ClIRb [I4/mmm]; r2SCAN+rVV10; net magnetization 0.00 μB/atom
CaMn<sub>2</sub>Sb<sub>2</sub> [P-3m1]; HSE; calculated energy gap 0.87 eV